crystal, case, theory, remark, ⁷¹Ga quadrupolar coupling constant C_Q [MHz], asymmetry parameter η of the electric field gradient tensor
am-InGaZnO₄, "Ga atom (neighbours O at 1.92, 1.95, 1.98, 2.00 and 2.03 Å; H at 1.83 Å; nearest metal Zn at 2.85 Å; 1.83 Å from the defect) at interstitial H (charge -1; as H on metal; nearest metals Ga at 1.8 Å, In at 1.9 Å, Ga at 2.7 Å, Zn at 3.0 Å and In at 3.1 Å)", DFT (r2SCAN), such values missed their lab check; a learned potential made the glass; usually not the lowest form at this charge, 10.0, 0.38